First-principles data

1. Ga2 Se1 Si1 (#122): r²SCAN rms displacement along one axis at 0 K (Ga) 0.046 Å, rms displacement along one axis at 0 K (Si) 0.050 Å, rms displacement along one axis at 0 K (Se) 0.042 Å
2. C6H8BKN4 (#36): r2SCAN+rVV10 vibrational free energy (50 K) 200 meV/atom, vibrational free energy (100 K) 199 meV/atom, vibrational free energy (200 K) 193 meV/atom, vibrational free energy (298 K) 183 meV/atom, vibrational free energy (600 K) 135 meV/atom, vibrational free energy (1000 K) 33 meV/atom